First-principles data

Calculations on a zinc substitutional on molybdenum (Zn$_\text{Mo}$) in A15 GeMo$_{3}$ (1 in 24) with r2SCAN yield a unit-cell edge length a of 4.940 Å, an average bond length at the dopant site (14 nearest neighbors) of 2.869 Å and a per-atom volume change ΔV/V$_{0}$ of 0.014 %.

With HSE06, we obtain for a (010) slab of Sc$_{3}$SiTe$_{2}$ (C2/m, no. 12) (12.0 Å film) (remark: doubtful: it includes the strain energy of another functional's geometry) a surface energy σ of 1.44 J/m².

With LDA, we obtain for a (100) slab of SSbU (P4/nmm, no. 129) (10.0 Å film) (remark: doubtful: it includes the strain energy of another functional's geometry) a surface energy σ of 0.89 J/m².

Calculations on ordered Zr$_{0.5}$Ti$_{0.5}$CuSi$_{2}$ (P4mm, no. 99) with PBEsol yield a calculated bandgap energy of 0.00 eV.

With r2SCAN, we obtain for Ag substituting for Pt in fluorite-type PtAl2 (Fm-3m) (1 in 8) a unit-cell edge length a of 5.920 Å, an average bond length at the dopant site (8 nearest neighbors) of 2.635 Å and a per-atom volume change ΔV/V$_{0}$ of 0.958 %.

With MS1, we obtain for a (11$\bar{2}$0) slab of AuSiY (P$\bar{6}$m2, no. 187) (8.5 Å film) (remark: doubtful: it includes the strain energy of another functional's geometry) a surface energy σ of 1.46 J/m².

Calculations on a neutral germanium-on-palladium antisite (Ge$_\text{Pd}$) (site 1 of 5) in Ag$_{3}$GePd$_{12}$ (P4/mmm, no. 123) (32-atom cell, from the pure elements) with TM (remark: doubtful: it includes the strain energy of another functional's geometry) yield an energy of formation of -1.47 eV.

Calculations on a neutral hafnium self-interstitial (Hf$_\text{i}$) in BC$_{3}$Hf$_{4}$ (Pm$\bar{3}$m, no. 221) (32-atom cell, from the pure elements) with MACE-MPA-0 (machine-learned potential) yield an energy of formation of 7.90 eV.

Calculations on a fluorine substitutional on boron (F$_\text{B}$) in W$_{2}$B (ditungsten boride) (I4/mcm, no. 140) (1 in 8) with HISS yield an average DOS within approximately ±0.4 eV of the Fermi level of 0.448 states/eV per atom.

With PET-MAD-S 1.6 (machine-learned potential), we obtain for a gallium substitutional on tin (Ga$_\text{Sn}$) (site 1 of 2) in a sheet of Se$_{4}$Sn$_{3}$ (1 in 12) (remark: doubtful: the cells may differ in a second way, such as a distortion that only some of them made, so their differences needn't come from the stated change) a substitutional energy of -0.35 eV.

Calculations on C$_{16}$N$_{8}$H$_{48}$Br$_{3}$Cl (P1, no. 1) with LDA (remark: doubtful) yield a direction-averaged hole mass m$_{h}$ (harmonic mean) of 5.783 m0.

With r2SCAN+SOC, we obtain for InIr$_{2}$Mg (Fm$\bar{3}$m, no. 225) an average DOS within approximately ±0.4 eV of the Fermi level of 0.369 states/eV per atom.

Calculations on a (110) slab of AuCa$_{2}$Pd (Fm$\bar{3}$m, no. 225) (12.5 Å film) with LDA (remark: doubtful: it includes the strain energy of another functional's geometry) yield a surface energy σ of 0.85 J/m².

With r2SCAN+D3(BJ), we obtain for a neutral vacant sulfur site (Va$_\text{S}$) in ordered Hf$_{0.75}$Ti$_{0.25}$S$_{0.5}$Se$_{1.5}$ (C2/m, no. 12) (36-atom cell, from the pure elements) an energy of formation of 3.78 eV.

With HSE06, we obtain for a (100) slab of MoTa$_{3}$ (about 9 Å thick ({110} on the underlying cubic axes), with W for the outermost Mo) a calculated bandgap energy of 0.00 eV.

With HSE06, we obtain for Cu$_{3}$Ni$_{5}$Ru (Imm2, no. 44) (remark: doubtful: the cell isn't fully relaxed) an average DOS within approximately ±0.4 eV of the Fermi level of 0.373 states/eV per atom, a spin polarization near the Fermi level of -37.17 %, a largest atomic spin magnetic moment of 1.650 μB and a mixing enthalpy with respect to I4/mmm RuNi$_{8}$ and I4/mmm RuCu$_{8}$ of 34.21 meV atom⁻¹.

With rev-vdW-DF2, we obtain for Zr substituting for V (site 3 of 5) in V9Mo2 (C2/m) (3.7% Zr) an average DOS within approximately ±0.4 eV of the Fermi level of 1.349 states/eV per atom.

Calculations on a neutral ruthenium-on-germanium antisite (Ru$_\text{Ge}$) in CGeRu$_{2}$Y (Cmcm, no. 63) (30-atom cell) with r2SCAN yield a mean outward displacement of first-shell atoms from the defect site of -0.030 Å and a largest displacement of a host atom of 0.100 Å.

Calculations on Al$_{12}$PdPt$_{19}$ (Cm, no. 8) with HSE06 yield an average DOS within approximately ±0.4 eV of the Fermi level of 0.232 states/eV per atom.

With vdW-DF3-opt1, we obtain for a (100) slab of CuGe$_{2}$Hf (P4/nmm, no. 129) (5.6 Å film) an electron work function of 4.54 eV.

With EAM (force field), we obtain for Pd$_{5}$Pt$_{2}$ (C2/m, no. 12) a shear modulus (VRH average) of 61.58 GPa, a polycrystalline Young's modulus (Hill) of 170.3 GPa, a VRH Poisson's ratio of 0.383, an isotropic aggregate V$_{P}$ of 4.659 km s⁻¹, a polycrystalline shear wave velocity of 2.030 km s⁻¹ and a θ$_{D}$ from elastic constants of 279.0 K.

With HISS, we obtain for a tantalum substitutional on germanium (Ta$_\text{Ge}$) in A15 niobium-germanium (1 in 8) an average DOS within approximately ±0.4 eV of the Fermi level of 0.720 states/eV per atom.

Calculations on a (010) slab of Au$_{3}$Cu$_{2}$In (Cmmm, no. 65) (19.4 Å film) with HSE06 (remark: doubtful: it includes the strain energy of another functional's geometry) yield a surface energy σ of 0.78 J/m².

With r2SCAN+D3(BJ)-ATM+SOC, we obtain for a molybdenum substitutional on niobium (Mo$_\text{Nb}$) in A15 niobium-tin (1 in 24) a substitutional energy of 0.16 eV.